DFT results

crystal, symmetry, case, functional, volume [Å³/atom]
ordered NaTa₀.₅Nb₀.₅O₃, #83, +3% biaxial strain in the (001) plane, PET-OMAD-S (machine-learned potential), 12.5